DFT results

When Cd₃Hg₂SeTe₄(112̄0) surface in #160 (thickness t = 9.1 Å) is calculated with BEEF-vdW, the E_vac − E_VBM is 5.43 eV.
When ordered CdS₀.₈Te₀.₂(100) surface in #119 (thickness t = 4.2 Å) is calculated with DFT (PBEsol), the E_vac − E_VBM is 5.29 eV.
We ran HSE06 hybrid DFT on the (010) surface of Ca4PBr5 in C2/m (6.2 Å film) and found that its E_vac − E_VBM is 4.46 eV.
We ran r2SCAN+D3(BJ)+SOC on a free-standing 2D crystal of CuAlTe₂ in #6 (3 layers thick) and found that its E_vac − E_VBM is 4.45 eV.